DFT results

We ran TPSS on Al3InNP2As (Pm) (remark: doubtful: it includes the strain energy of another functional's geometry) and found that its energy of mixing from Al4NP2As and In4NP2As in the Pm structure is 24.89 meV/atom.

When Al2In2NP2As (Pm) is calculated with LDA, the energy of mixing from Al4NP2As and In4NP2As in the Pm structure is -47.63 meV/atom.

We ran TPSS on AlIn3NP2As (Pm) (remark: doubtful: it includes the strain energy of another functional's geometry) and found that its energy of mixing from Al4NP2As and In4NP2As in the Pm structure is 62.80 meV/atom.